Crystal; Case; Theory; Remark; Result
W_2 on clean C54 TiSi2(001); lowest form found, unreacted with the surface; RPBE; "the same calculation in r2SCAN+rVV10 missed its lab check; rests on an intact structure that is metastable against reacting with the surface; the thin slab distorts; the surface is metastable, as it has a lower form"; "binding energy per atom against isolated adatoms (positive if bound) 0.63 eV; energy to detach one atom as an isolated adatom 1.26 eV; energy per atom relative to the bulk metal 2.27 eV; binding energy per atom against free atoms (positive if bound) 5.39 eV"
cluster of 2 Sn atoms on pristine, unpassivated wurtzite ZnO(10-10); lowest form found, unreacted with the surface; HSE06+D3(BJ)//r2SCAN+rVV10; "the same calculation in r2SCAN+rVV10 missed its lab check; rests on an intact structure that is metastable against reacting with the surface"; "binding energy per atom against isolated adatoms (positive if bound) 0.61 eV; energy to detach one atom as an isolated adatom 1.21 eV"
Mo_3 supported on adsorbate-free hexagonal-phase La2O3(0001); lowest form found, unreacted with the surface; r2SCAN+rVV10; this method missed its lab check; "binding energy per atom against isolated adatoms (positive if bound) 2.14 eV; energy to detach one atom as an isolated adatom 3.14 eV; energy per atom relative to the bulk metal 3.04 eV; binding energy per atom against free atoms (positive if bound) 2.95 eV"
clean IrO2(110) surface with an adsorbed Mo_6 cluster; lowest form found, unreacted with the surface; RPBE; "the same calculation in r2SCAN+rVV10 missed its lab check; may include a change of the surface itself; a larger cell may hold a lower, longer shape; rests on an intact structure that is metastable against reacting with the surface; the thin slab distorts"; "binding energy per atom against isolated adatoms (positive if bound) 0.44 eV; energy to detach one atom as an isolated adatom 0.09 eV"
a 3-atom Re cluster on bare MgO(100); lowest form found, unreacted with the surface; PBEsol; the same calculation in r2SCAN+rVV10 missed its lab check; "binding energy per atom against isolated adatoms (positive if bound) 2.88 eV; energy to detach one atom as an isolated adatom 4.28 eV; energy per atom relative to the bulk metal 4.67 eV; binding energy per atom against free atoms (positive if bound) 4.12 eV"
In_4 on W(110)-(2×1)-O (0.5 ML, threefold hollow sites); lowest form found, unreacted with the surface; r2SCAN+rVV10; this method missed its lab check; "binding energy per atom against isolated adatoms (positive if bound) 0.06 eV; energy to detach one atom as an isolated adatom -0.03 eV; binding energy per atom against free atoms (positive if bound) 2.81 eV; energy to split into adsorbed clusters of 2 and 2 atoms -0.04 eV"
Rh_2 on Mo(110)-(2×1)-O (0.5 ML, threefold hollow sites); lowest form found, including any reaction with the surface; PBEsol; "the same calculation in r2SCAN+rVV10 missed its lab check; may include a change of the surface itself; it reacts with the surface, and a lower structure may well be missing"; "binding energy per atom against isolated adatoms (positive if bound) 0.01 eV; energy per atom relative to the bulk metal 0.78 eV"
3-atom palladium cluster on the bare (0001) face of β-Si3N4; lowest form found, unreacted with the surface; r2SCAN+rVV10; "this method missed its lab check; the surface is metastable, as it has a lower form"; "binding energy per atom against isolated adatoms (positive if bound) 0.08 eV; energy to detach one atom as an isolated adatom 0.14 eV; binding energy per atom against free atoms (positive if bound) 4.41 eV"
clean TiC(100) surface with an adsorbed Fe_6 cluster; lowest form found, unreacted with the surface; RPBE; "the same calculation in r2SCAN+rVV10 missed its lab check; its magnetic state differs between methods"; "binding energy per atom against isolated adatoms (positive if bound) 0.76 eV; energy to detach one atom as an isolated adatom 0.51 eV; energy per atom relative to the bulk metal 0.92 eV; binding energy per atom against free atoms (positive if bound) 3.35 eV; energy to split into adsorbed clusters of 4 and 2 atoms 0.93 eV; energy to split into adsorbed clusters of 3 and 3 atoms 1.55 eV"
a 3-atom Re cluster on bare RuO2(110); lowest form found, including any reaction with the surface; r2SCAN+rVV10; "this method missed its lab check; it reacts with the surface, and a lower structure may well be missing; the slab's magnetism may be an artefact"; "binding energy per atom against isolated adatoms (positive if bound) 0.24 eV; energy per atom relative to the bulk metal 0.88 eV; binding energy per atom against free atoms (positive if bound) 7.08 eV"
Nb6 cluster on freestanding monolayer MoS2 with one in 16 top S atoms missing; lowest form found, unreacted with the surface; PBEsol; "the same calculation in r2SCAN+rVV10 missed its lab check; each separated part has a vacancy of its own; rests on an intact structure that is metastable against reacting with the surface"; "binding energy per atom against isolated adatoms (positive if bound) -0.22 eV; energy to detach one atom as an isolated adatom 0.51 eV; energy to split into adsorbed clusters of 4 and 2 atoms 0.34 eV; energy to split into adsorbed clusters of 3 and 3 atoms 1.55 eV"
Sb_3 cluster on the bare (0001) surface of θ-TaN with Ta as the outermost layer; lowest form found, unreacted with the surface; RPBE; the same calculation in r2SCAN+rVV10 missed its lab check; "binding energy per atom against isolated adatoms (positive if bound) -0.15 eV; binding energy per atom against free atoms (positive if bound) 4.24 eV"
Ru_2 cluster on the clean m-WO3(001) surface; lowest form found, unreacted with the surface; PBEsol; "the same calculation in r2SCAN+rVV10 missed its lab check; an atom lies within the surface"; "binding energy per atom against isolated adatoms (positive if bound) 0.61 eV; energy to detach one atom as an isolated adatom 1.21 eV; energy per atom relative to the bulk metal 2.77 eV; binding energy per atom against free atoms (positive if bound) 4.99 eV"
4-atom Ni cluster on bare CoSi2(111), ending in a Si-Co-Si trilayer; lowest form found, unreacted with the surface; RPBE; "the same calculation in r2SCAN+rVV10 missed its lab check; the flat form isn't level"; "binding energy per atom against isolated adatoms (positive if bound) -0.44 eV; energy to detach one atom as an isolated adatom -0.18 eV; energy per atom relative to the bulk metal -0.45 eV; binding energy per atom against free atoms (positive if bound) 4.58 eV; energy to split into adsorbed clusters of 2 and 2 atoms 1.27 eV"
a 4-atom Co cluster on hydroxylated monoclinic HfO2(-111), with 2.3 terminal OH and 2.3 bridging OH per nm²; lowest form found, unreacted with the surface; r2SCAN+rVV10; this method missed its lab check; "binding energy per atom against isolated adatoms (positive if bound) 0.89 eV; binding energy per atom against free atoms (positive if bound) 2.99 eV; energy to split into adsorbed clusters of 2 and 2 atoms 1.21 eV"
Ta_3 on Si(100)-(2×1) fully terminated by H at one H per dimer atom; lowest form found, including any reaction with the surface; r2SCAN+rVV10; "this method missed its lab check; an atom lies within the surface; includes the cost of raising sunken adatoms to the surface; it reacts with the surface, and a lower structure may well be missing"; binding energy per atom against isolated adatoms (positive if bound) 1.29 eV
supported Mg6 cluster on low-cristobalite SiO2(101) covered with OSiMe3 at 2.4 groups/nm² and OH at 2.4 groups/nm²; lowest form found, unreacted with the surface; PBEsol; "the same calculation in r2SCAN+rVV10 missed its lab check; an atom lies within the surface; may include a change of the surface itself; includes the cost of raising sunken adatoms to the surface; rests on an intact structure that is metastable against reacting with the surface"; "binding energy per atom against isolated adatoms (positive if bound) 0.46 eV; energy to detach one atom as an isolated adatom 0.74 eV"
a 6-atom Sb cluster on 4H-SiC(0001), with one H on each top Si atom; lowest form found, unreacted with the surface; r2SCAN+rVV10; "this method missed its lab check; rests on an intact structure that is metastable against reacting with the surface"; "binding energy per atom against isolated adatoms (positive if bound) 2.18 eV; energy to detach one atom as an isolated adatom 2.68 eV"
5-atom Mg nucleus on an Ir(111) substrate; lowest form found, unreacted with the surface; PBEsol; the same calculation in r2SCAN+rVV10 missed its lab check; "binding energy per atom against isolated adatoms (positive if bound) -0.15 eV; energy to detach one atom as an isolated adatom -0.18 eV; energy per atom relative to the bulk metal -0.95 eV; binding energy per atom against free atoms (positive if bound) 2.67 eV; energy to split into adsorbed clusters of 3 and 2 atoms -0.24 eV"
clean ZrN(100) surface with an adsorbed Zn_2 cluster; lowest form found, unreacted with the surface; RPBE; the same calculation in r2SCAN+rVV10 missed its lab check; "binding energy per atom against isolated adatoms (positive if bound) 0.09 eV; energy to detach one atom as an isolated adatom 0.18 eV; energy per atom relative to the bulk metal 0.52 eV; binding energy per atom against free atoms (positive if bound) 0.22 eV"
6-atom Fe nucleus on a Ti(0001) substrate; lowest form found, unreacted with the surface; PBEsol; "the same calculation in r2SCAN+rVV10 missed its lab check; includes a change of the slab's own moment; a larger cell may hold a lower, longer shape; the program warned about an electronic state; the slab's magnetism may be an artefact; its magnetic state differs between methods"; "binding energy per atom against isolated adatoms (positive if bound) 0.09 eV; energy to detach one atom as an isolated adatom 0.15 eV; energy per atom relative to the bulk metal 0.31 eV; binding energy per atom against free atoms (positive if bound) 5.35 eV; energy to split into adsorbed clusters of 4 and 2 atoms 0.44 eV"
a 4-atom Al cluster on bare GaN(10-10); lowest form found, unreacted with the surface; rev-vdW-DF2; "the same calculation in r2SCAN+rVV10 missed its lab check; the intact adatom is only metastable; the program warned about an electronic state"; "binding energy per atom against isolated adatoms (positive if bound) 0.54 eV; energy to detach one atom as an isolated adatom 1.00 eV"
Re_2 on clean Ge(100)-p(2×2) with buckled dimers; lowest form found, including any reaction with the surface; PBEsol; "the same calculation in r2SCAN+rVV10 missed its lab check; an atom lies within the surface; the lowest form lies wholly beneath the top layer; it reacts with the surface, and a lower structure may well be missing"; "binding energy per atom against isolated adatoms (positive if bound) -0.23 eV; energy per atom relative to the bulk metal 1.52 eV; binding energy per atom against free atoms (positive if bound) 7.27 eV"
Re_5 cluster on monolayer MoTe2; lowest form found, unreacted with the surface; PBEsol; "the same calculation in r2SCAN+rVV10 missed its lab check; an atom lies within the surface; includes the cost of raising sunken adatoms to the surface; rests on an intact structure that is metastable against reacting with the surface"; "binding energy per atom against isolated adatoms (positive if bound) 0.02 eV; energy to detach one atom as an isolated adatom 1.14 eV"
a 2-atom Mn cluster on bare NiSi(010), in the setting Pnma, whose b is the shortest axis; lowest form found, including any reaction with the surface; r2SCAN+rVV10; "this method missed its lab check; may include a change of the surface itself; it reacts with the surface, and a lower structure may well be missing; the thin slab distorts; the surface is metastable, as it has a lower form"; "binding energy per atom against isolated adatoms (positive if bound) -0.03 eV; binding energy per atom against free atoms (positive if bound) 3.90 eV"
Ti_4 cluster on monolayer MoSe2; lowest form found, unreacted with the surface; PBEsol; "the same calculation in r2SCAN+rVV10 missed its lab check; rests on an intact structure that is metastable against reacting with the surface"; "binding energy per atom against isolated adatoms (positive if bound) 1.40 eV; energy to detach one atom as an isolated adatom 1.10 eV; energy per atom relative to the bulk metal 1.93 eV; binding energy per atom against free atoms (positive if bound) 3.90 eV; energy to split into adsorbed clusters of 2 and 2 atoms 2.86 eV"
3-atom Zn nucleus on a Co(0001) substrate; lowest form found, unreacted with the surface; r2SCAN+rVV10; "this method missed its lab check; a much lower form may have been missed"; "binding energy per atom against isolated adatoms (positive if bound) 0.04 eV; energy to detach one atom as an isolated adatom 0.13 eV; energy per atom relative to the bulk metal -0.11 eV; binding energy per atom against free atoms (positive if bound) 1.80 eV"
Au5 adsorbed on single-layer 1T-PtSe2; lowest form found, unreacted with the surface; r2SCAN+rVV10; "this method missed its lab check; the flat form isn't level"; "binding energy per atom against isolated adatoms (positive if bound) 0.94 eV; energy to detach one atom as an isolated adatom 1.36 eV; energy per atom relative to the bulk metal 1.32 eV; binding energy per atom against free atoms (positive if bound) 2.50 eV; energy to split into adsorbed clusters of 3 and 2 atoms 1.57 eV"
clean InP(110) surface with an adsorbed In_2 cluster; lowest form found, unreacted with the surface; r2SCAN+rVV10; "this method missed its lab check; the flat form isn't level"; "binding energy per atom against isolated adatoms (positive if bound) 0.11 eV; energy to detach one atom as an isolated adatom 0.22 eV; binding energy per atom against free atoms (positive if bound) 2.23 eV"
a 5-atom W cluster on graphene; lowest form found, unreacted with the surface; rev-vdW-DF2; the same calculation in r2SCAN+rVV10 missed its lab check; "binding energy per atom against isolated adatoms (positive if bound) 4.35 eV; energy to detach one atom as an isolated adatom 5.76 eV; energy per atom relative to the bulk metal 3.68 eV; binding energy per atom against free atoms (positive if bound) 5.05 eV; energy to split into adsorbed clusters of 3 and 2 atoms 6.52 eV"
6-atom In nucleus on a Pt(111) substrate; lowest form found, unreacted with the surface; PBEsol; "the same calculation in r2SCAN+rVV10 missed its lab check; a larger cell may hold a lower, longer shape"; "binding energy per atom against isolated adatoms (positive if bound) -0.13 eV; energy to detach one atom as an isolated adatom -0.20 eV; binding energy per atom against free atoms (positive if bound) 3.92 eV; energy to split into adsorbed clusters of 4 and 2 atoms -0.27 eV; energy to split into adsorbed clusters of 3 and 3 atoms -0.32 eV"
Ir_3/hydroxylated α-Al2O3(0001) with 15.3 μ-OH per nm²; lowest form found, unreacted with the surface; PBEsol; "the same calculation in r2SCAN+rVV10 missed its lab check; the intact adatom is only metastable"; "binding energy per atom against isolated adatoms (positive if bound) 2.44 eV; energy to detach one atom as an isolated adatom 3.67 eV"